DFT results

We ran transition-state theory with Eckart tunneling on PBE0-D3(BJ)//ωB97X-D3(BJ) on the gas-phase reaction HfCl4 + Si(OCH3)(OSiH3)3 → Hf(CH3O)Cl3 + SiCl(OSiH3)3 (second reactant: a molecular model of a methoxy group; surface modeled: silica) (remark: not checked against measurements; another of the model's groups binds in the highest saddle, which may lie too low; overstated, as the saddle lies below the reactants) and found that its log10 rate constant (cm3 molecule-1 s-1, 100 °C, high-P limit) is -19.2, its log10 rate constant (cm3 molecule-1 s-1, 200 °C, high-P limit) is -18.8, its log10 rate constant (cm3 molecule-1 s-1, 300 °C, high-P limit) is -18.5 and its log10 rate constant (cm3 molecule-1 s-1, 400 °C, high-P limit) is -18.2.
We ran HSE06 on r2SCAN geometries on the intrinsic stacking fault on (111) in a random diamond-cubic Si0.917Sn0.083 alloy (without segregation) (remark: the same calculation in r2SCAN missed its lab check) and found that its fault energy γ is 46.1 mJ/m².
We ran r2SCAN+rVV10 with HSE06 band edges on interstitial Si in trigonal Te in P3121 (remark: an unsure finite-size correction; a lower state may be missing; spin-orbit coupling matters here, and is left out; a charge may not be stable; this method missed its lab check) and found that its (2+/+) level relative to the valence band maximum is 0.24 eV, its (2+/+) level's depth below the conduction band minimum is 0.37 eV, its (+/0) level relative to the valence band maximum is 0.28 eV and its (+/0) level's depth below the conduction band minimum is 0.34 eV.
When MoO2Cl2 adsorbed on a full inhibitor layer of butyltrihydroxysilane (bound by Si(nBu)(OH)3 → SiC4H11O3* + ½ H2; 5.6 per nm²) on clean TiN(100) (in-plane cell area 1.78 nm²) is calculated with r2SCAN+rVV10 (remark: not checked against measurements), the adsorption energy for molecular (undissociated) adsorption, negative if favorable is -0.39 eV.